We ran r2SCAN meta-GGA on Ca11ZrC24 (C2/m) and found that its ion-clamped dielectric constant (r²SCAN) is 5.94.
We ran r2SCAN meta-GGA on PdSiSe (Pca2₁) and found that its ion-clamped dielectric constant (r²SCAN) is 21.68.
When BeZn₃Te₄ (P6₃mc) is calculated with r2SCAN meta-GGA, the ion-clamped dielectric constant (r²SCAN) is 7.47.
When AlZn₂PN₄ (I4̄) is calculated with r2SCAN meta-GGA, the ion-clamped dielectric constant (r²SCAN) is 4.83.